PET-OMat-S (machine-learned potential) gives GaAl2N2P (space group Cm) a formation energy per atom of -0.75 eV/atom.
HSE gives MgLaGa2 (space group P4/mmm, no. 123) a calculated band gap of 0.00 eV.
PET-OMAD-S (machine-learned potential) gives Zr2MoC2N (space group P-3m1) a lowest zone-centre optic mode frequency (negative when imaginary) of 149.2 1/cm.
GGA-PBEsol gives LaInAlGe2 (space group P3m1, no. 156) a ρ_calc of 5.968 g/cm3, a nearest-neighbor distance averaged over all atoms of 2.745 Å, a lattice constant a of 4.453 Å, a c-axis lattice parameter of 6.902 Å and a mean distance between the lanthanum site and the 6 closest atoms of 3.124 Å.